Calculated properties

1. Co (P63/mmc), Si on Co's site at the basal ⟨a⟩ edge dislocation, Burgers vector 1/3⟨11-20⟩, line along ⟨1-100⟩, glide plane (0001), one defect per 8.7 Å of line: RPBE dNN(Si) in the bulk 2.51 Å, Löwdin atomic charge on Si (bulk) -0.69 e, Hirshfeld magnetic moment of Si in the bulk 0.12 μB
2. Ta (Im3̄m), Ta-site Si impurity at the screw dislocation (b = 1/2⟨111⟩), b = 1/2⟨111⟩, line direction ⟨111⟩, defect spacing of 8.5 Å along the line: PBEsol dNN(Si) in the bulk 2.82 Å, Löwdin atomic charge on Si (bulk) -0.32 e
3. Rh (Fm3̄m), substitutional Si on the Rh site at the 1/2⟨110⟩ 60° dislocation, b = 1/2⟨110⟩, line direction ⟨110⟩, slip plane (111), defect spacing of 8.0 Å along the line: PBEsol dNN(Si) in the bulk 2.64 Å, Löwdin atomic charge on Si (bulk) -0.22 e
4. Nb (Im3̄m), silicon replacing niobium at the pure edge (1/2)⟨111⟩ dislocation, b = 1/2⟨111⟩, line direction ⟨112⟩, slip plane (110), defect spacing of 8.0 Å along the line: PBEsol dNN(Si) in the bulk 2.81 Å, Löwdin atomic charge on Si (bulk) -0.37 e
5. GaAs (F4̄3m), Si_As substitutional defect at a 90° Shockley partial with Ga core, Burgers vector 1/6⟨112⟩, line along ⟨110⟩, glide plane (111), core structure: glide set, with the double-period reconstruction, one defect per 16.0 Å of line: r²SCAN nearest-neighbor distance of Si at the dislocation core, charge state +1 2.36 Å, Löwdin atomic charge of Si at the dislocation core (defect charge state +1) -0.02 e, distance of the lowest-energy site from the dislocation core centre, charge state +1 0.4 Å, excess Voronoi cell volume in the defect-free core at its preferred segregation site (charge state +1) 2.2 %